LaCu$_2$Ga (No. 166) by HSE → θ$_D$^el 254.6 K
Ba2Ca2Au4As3P (Cm), at 1 GPa by PET-MAD-S 1.6 (machine-learned potential) → minimum optical phonon frequency ω$_{min}$ at the Γ point (imaginary modes negative) 45.74 cm⁻¹